Computed values

| formula | space group | functional | result |
|---|---|---|---|
| TiSbO₄ | P1̄, #2 | DFT (r2SCAN) | total magnetic moment per atom 0.00 μB/atom |
| Al₃AsSe₃ | Cm, #8 | DFT (r2SCAN) | BTE-calculated LTC along the a axis at 300 K using r2SCAN 9.20 W/(m K); r2SCAN lattice thermal conductivity κ_L in the b direction at 300 K from the phonon Boltzmann equation 17.23 W/(m K); r2SCAN BTE lattice thermal conductivity along c at 300 K 8.27 W/(m K); r2SCAN BTE mean free path Λ_50 at 50% thermal conductivity accumulation at 300 K 74.4 nm; isotope-pure κ_ph at T = 300 K, averaged over directions (BTE, r2SCAN) 12.10 W/(m K); four-phonon contribution to the total scattering rate of heat-carrying phonons at 300 K (BTE, r2SCAN) 12.7 % |